Task: estimate the DFT (PBEsol) result for USbS (#129).
Answer: lattice constant a 3.997 Å, lattice constant c 8.225 Å, density 9.903 g/cm³, mean distance to the nearest neighbour 2.731 Å and shortest distance between two atoms 2.684 Å
Measurements on it find a = 3.937, c = 8.53 Å (ZrSiS type).

Task: estimate the r2SCAN meta-GGA result for YCu2Al3 (#191).
Answer: lattice constant a 5.319 Å and lattice constant c 4.022 Å

Task: estimate the DFT (PBEsol) result for FrY2F7 (#65).
Answer: lattice constant a 6.976 Å, lattice constant b 11.58 Å and lattice constant c 4.382 Å

Q: What does r2SCAN meta-GGA give for a vanadium substitutional on Ti in TiCu2 (#227) (1 in 8)?
A: The lattice constant a is 6.848 Å, the mean distance from the doped site to its 16 nearest neighbours is 2.859 Å and the change in volume per atom is -0.821 %.